Simulation summary

Crystal	Case	Theory	Remark	Result
reduced-density amorphous InGaZnO4 (ρ = 4.75 g cm⁻³)	O atom (bonded to 2 In, 1 Ga and 1 Zn; 2.65 Å from the defect) at an O vacancy holding two H (charge +2; as one H on metal and a hydroxyl; the missing O was bonded to 1 Ga and 2 Zn; nearest metals Ga at 1.8 Å, Zn at 2.5 Å, Zn at 2.8 Å, In at 3.1 Å and Ga at 3.7 Å)	r²SCAN	such values missed their lab check; a learned potential made the glass	¹⁷O quadrupole coupling constant (C_Q) -2.27 MHz; electric-field-gradient (EFG) asymmetry η 0.64
amorphous indium gallium zinc oxide with an atomic ratio of In:Ga:Zn = 2:2:1	O atom (of a hydroxyl; neighbours Ga at 1.97 Å (which has 5 O), Ga at 1.99 Å (5 O), Zn at 2.37 Å (5 O); H at 0.990 Å; 0.99 Å from the defect) at interstitial H (charge +1; as a hydroxyl; nearest metals Ga at 2.3 Å, Ga at 2.5 Å, Ga at 2.5 Å, In at 2.6 Å and Zn at 3.0 Å)	r²SCAN	such values missed their lab check; a learned potential made the glass	¹⁷O quadrupole coupling constant (C_Q) -5.05 MHz; electric-field-gradient (EFG) asymmetry η 0.41
amorphous oxide of In and Zn in the atomic ratio 1:2	O atom (bonded to 2 In and 1 Zn at 1.94 to 2.10 Å), undefected host, quenched structure no. 2	HSE06 on r2SCAN geometries	such values missed their lab check; a learned potential made the glass	¹⁷O quadrupole coupling constant (C_Q) -4.04 MHz
amorphous In-Ga-Zn oxide (In:Ga:Zn = 5:1:3)	O atom (bonded to 1 In, 1 Ga and 1 Zn; to 1 In, 1 Ga and 2 Zn without the defect; 2.99 Å from the defect) at interstitial H (charge -1; as a hydroxyl; nearest metals Zn at 2.4 Å, Zn at 2.5 Å, In at 2.5 Å, In at 2.9 Å and In at 3.3 Å)	r²SCAN	such values missed their lab check; a learned potential made the glass; it may ionize in a larger cell; metals trap two of the electrons, and in HSE06 such forms are almost never as stable as charge +1; includes a lasting rearrangement of the glass	¹⁷O quadrupole coupling constant (C_Q) 5.92 MHz; electric-field-gradient (EFG) asymmetry η 0.37